Computed values

According to DFT (r2SCAN), orthorhombic Cu5SrP3 (No. 63) has an E_form of -0.42 eV atom⁻¹.
According to DFT (PBEsol), monoclinic Cr2Nb2C3 (No. 12) has a density ρ of 7.21 g/cm3, a signed distance to the hull of all other phases (positive above) of 11 meV atom⁻¹ and a total DOS at the Fermi energy of 0.53 per eV per atom.
According to DFT (r2SCAN), Y7Ta3O18 (P-1) has a density ρ of 6.76 g/cm3, a signed distance to the hull of all other phases (positive above) of 30 meV atom⁻¹ and a cohesive energy of the solid of 7.36 eV atom⁻¹.
According to DFT (r2SCAN), CsUSbO6 (Imma) has a density ρ of 6.26 g/cm3, a signed distance to the hull of all other phases (positive above) of -37 meV atom⁻¹ and a cohesive energy of the solid of 5.35 eV atom⁻¹.
According to r²SCAN+rVV10, Sr3PbF8 (I4/mmm) has a theoretical band gap of 5.71 eV.
At the DFT (r2SCAN) level, the orthorhombic AlSmO3(120) surface (No. 62) shows a surface formation energy of 1.76 J/m^2.
At the DFT (r2SCAN) level, rhombohedral Co4Fe3Si (No. 166) shows a largest local moment of 3.16 Bohr magnetons, a magnetization of 2.03 T, an abs((N_↑ − N_↓)/(N_↑ + N_↓)) at EF of 18 % and a ferromagnetic stabilization energy relative to the lowest competing magnetic order of 84 meV per magnetic atom.
According to DFT (r2SCAN), tetragonal Al8Si (No. 139) has an area fraction of {001} facets in the Wulff shape of 2.4 %.
At the DFT (r2SCAN) level, monoclinic Nb2ScO6 (No. 14) shows a density ρ of 5.08 g/cm3, a signed distance to the hull of all other phases (positive above) of 46 meV atom⁻¹, a cohesive energy of the solid of 6.90 eV atom⁻¹ and a total DOS at the Fermi energy of 0.33 per eV per atom.
At the DFT (PBEsol) level, hexagonal BeHf6Sb2 (No. 189) shows an average volume per atom of 19.9 Å³/atom.
At the DFT (r2SCAN) level, tetragonal ordered CaTe0.25S0.75 (No. 139) shows a modulus of elasticity in shear of 37 GPa and a Young's modulus of elasticity of 90 GPa.
According to DFT (r2SCAN), rhombohedral CoBa4O6 (No. 167) has a modulus of elasticity in shear of 41 GPa and a Young's modulus of elasticity of 105 GPa.
At the DFT (r2SCAN) level, a neutral O vacancy in BaPbGeO4 (P212121) shows a change in net spin moment caused by a single vacancy of 0.00 Bohr magnetons.
According to HSE06 without dispersion (on r²SCAN+D4's structures), orthorhombic Ge4Se9 (No. 29) (scheme: MBD-FI, parts: layers) has an exfoliation energy E_exf at the HSE06 level with no vdW term of -1.5 meV/Å^2.
According to a calculation of effective masses (r²SCAN on HSE06's structure, without spin-orbit coupling), stannite GaZn2CuSe4 (No. 121) has an energy separation between the highest and second-highest valence bands at the VBM k-point of 0.08 eV.
At the the study of a defect (r²SCAN+rVV10, against HSE06's band edges) level, interstitial Al (Al_i) in orthorhombic CdHg2Te2Se (No. 36) shows a defect formation energy E_f (EF at midgap, most favorable chemical potentials) of 1.36 eV and a midgap interstitial formation energy E_form relative to the elemental phase of -0.14 eV.
According to r²SCAN+rVV10, rhombohedral Hf5Al2N3 (No. 166) has an E_form of -1.37 eV atom⁻¹.
At the DFT (r2SCAN) level, orthorhombic BiSrO2Cl (No. 63) shows a bulk modulus K of 46 GPa.
According to DD-r²SCANH with spin-orbit coupling, tetragonal Zn4Li10O9 (No. 137) has a DD-r2SCANH minimum direct gap minus fundamental gap of 0.00 eV.
According to r²SCAN+rVV10, tetragonal HgAg2SiSe4 (No. 121) has a theoretical direct band gap of 0.39 eV.
According to DFT (r2SCAN), the orthorhombic ZrY3N4(010) surface (No. 65) has a surface formation energy of 1.25 J/m^2.
At the DFT (PBEsol) level, orthorhombic Sc3Te (No. 63) shows a density ρ of 4.78 g/cm3, a signed distance to the hull of all other phases (positive above) of 10 meV atom⁻¹ and a total DOS at the Fermi energy of 1.12 per eV per atom.
According to G₀W₀@r²SCAN (with r²SCAN's spin-orbit coupling added), orthorhombic BeZn2O3 (No. 36) has a theoretical minimum direct band gap (G0W0+SOC) of 4.67 eV and a theoretical energy of the minimum direct gap above Eg in G₀W₀ with SO coupling of 0.00 eV.
According to hybrid DFT (HSE06), orthorhombic Mo8Ga7MnO32 (No. 42) (remark: the magnetic order is undecided) has a largest local moment of 3.45 Bohr magnetons, a magnetization of 0.28 T and a ferromagnetic stabilization energy relative to the lowest competing magnetic order of 7 meV per magnetic atom.
At the DFT (r2SCAN) level, hexagonal Al3Zr5C (No. 193) shows a density ρ of 5.41 g/cm3, a signed distance to the hull of all other phases (positive above) of 61 meV atom⁻¹, a cohesive energy of the solid of 5.77 eV atom⁻¹ and a total DOS at the Fermi energy of 0.67 per eV per atom.
At the hybrid DFT (HSE06) level, monoclinic Mo7SiS16 (No. 8) shows a theoretical Eg (with SOC) of 0.31 eV.
According to DFT (r2SCAN), L12 AgCu3 has a magnetic moment of 0.00 μ_B/atom.
At the r²SCAN+rVV10 level, orthorhombic In3AuLa2 (No. 25) shows an equilibrium crystal shape (ECS) elongation of 1.01, a degree of flatness of the equilibrium particle shape of 1.23, a relative area of the most exposed facet family in the Wulff construction of 42 %, a mean surface energy of the equilibrium morphology of 1.007 J/m^2, a ΔEf (5 nm particle) of -0.526 eV atom⁻¹ and a sphericity of the equilibrium crystal shape of 0.94.
At the DFT (r2SCAN) level, the tetragonal AlPd8(211) surface (No. 139) shows a vacuum work function of 4.72 eV.
According to DFT (r2SCAN), tetragonal ZrGeTe (No. 129) has a bulk modulus K of 40 GPa.
At the DFT (r2SCAN) level, monoclinic ScAgSr2O4 (No. 14) shows a magnetic moment of 0.00 μ_B/atom.
At the DFT (PBEsol) level, the triclinic Ti5Pb5O14(122) surface (No. 1) (remark: perhaps lowered by a distortion) shows a surface formation energy of 0.78 J/m^2.